DFT results

Si(111), with one Cl on each top Si atom, etch step (*Si)2SiCl2 + H(g) → (*Si)SiHCl2 + *Si• (H• breaking the Si-Si back bond; once the site has reacted with 1 Cl2), 1.15 nm² cell; r²SCAN+rVV10 (remark: this method missed its lab check on barriers; an adsorbed atom starts beneath the surface; includes the strain of a crowded layer; its electronic state is in doubt; semilocal DFT tends to lower or remove radicals' barriers; the path was followed in a higher electronic state); barrier height for the reverse reaction 2.57 eV